amorphous Al2O3 with 7.2 OH per nm², 1,3-dimethylimidazol-2-ylidene adsorbed, 1.11 nm² cell
functional: transition-state theory on rev-vdW-DF2//r2SCAN+rVV10
remark: not checked against measurements; one patch of a glass that a learned potential made; the slab has a lower form
Arrhenius activation energy E<sub>a</sub>,des for desorption of the intact molecule, T = 250 °C: 1.64 eV
150 °C rate constant for desorption as the intact molecule, as log10(k/s⁻¹): -1.6
250 °C rate constant for desorption as the intact molecule, as log10(k/s⁻¹): 2.2
350 °C rate constant for desorption as the intact molecule, as log10(k/s⁻¹): 4.7
450 °C rate constant for desorption as the intact molecule, as log10(k/s⁻¹): 6.5

amorphous SiO<sub>2</sub> with 4.1 OH per 100 Å² of surface, tetrakis(dimethylamido)hafnium adsorbed on a full inhibitor layer of butyl(dimethylamino)dimethylsilane (bound by SiMe2(nBu)(NMe2) + H* → SiC6H15* + C2H7N; 2.1 per nm²), A = 1.45 nm² per cell
functional: transition-state theory on ωB97M-V//r2SCAN+rVV10
remark: not checked against measurements; one patch of a glass that a learned potential made; the slab has a lower form; with estimated vibrations
Arrhenius activation energy E<sub>a</sub>,des for desorption of the intact molecule, T = 250 °C: 0.81 eV
150 °C rate constant for desorption as the intact molecule, as log10(k/s⁻¹): 9.5
250 °C rate constant for desorption as the intact molecule, as log10(k/s⁻¹): 11.3
350 °C rate constant for desorption as the intact molecule, as log10(k/s⁻¹): 12.6